DFT results

GGA-PBEsol gives a (100)-oriented slab of PdTi (around 11 angstroms thick, outermost palladium swapped out for nickel) a mean distance to the nearest neighbour of 2.558 Å, a height between the outermost atoms of 8.870 Å and a distance from a replaced site to the nearest atom of the rest of the film of 2.406 Å.
GGA-PBEsol gives a (001)-oriented slab of Ba2CuO8P2 (around 13 angstroms thick, outermost oxygen swapped out for selenium) a mean distance to the nearest neighbour of 1.847 Å, a height between the outermost atoms of 13.82 Å and a distance from a replaced site to the nearest atom of the rest of the film of 2.152 Å.